Computed values

Formula, Symmetry, Case, Method, Result
BaCo2(PO4)2, R-3, at 300 K, r2SCAN+U, lattice thermal conductivity (a) 4.8 W/(m K); lattice thermal conductivity (b) 4.8 W/(m K); lattice thermal conductivity (c) 2.0 W/(m K)
ordered GeSe₀.₅S₀.₅, P2₁/m, -, r2SCAN meta-GGA, band edge's slope at 300 K (conduction edge at a fixed lattice) -0.19 meV/K; band edge's zero point shift (conduction edge at a fixed lattice) -33 meV; band edge's shift at 300 K (conduction edge at a fixed lattice) -73 meV
GaAg₂S₃, Cc, -, r2SCAN meta-GGA, rms displacement along one axis at 298 K (Ag) 0.162 Å; rms displacement along one axis at 298 K (Ga) 0.121 Å; rms displacement along one axis at 298 K (S) 0.128 Å
BaS₃O₉, P2₁, -, r2SCAN meta-GGA, elastic constant (C44) 9.9 GPa; elastic constant (C55) 16.4 GPa; elastic constant (C66) 12.2 GPa; elastic constant (C15) -3.6 GPa; elastic constant (C25) 3.2 GPa; elastic constant (C35) 5.9 GPa